Calculated properties

Compound, Space group, Method, Lowest zone-center optical mode frequency found in either magnetic configuration [cm-1], Zone-center phonon frequency shift due to spin-phonon coupling [cm-1]
nickel manganese fluoride (NiMnF6), R-3, r²SCAN+U, 144, 5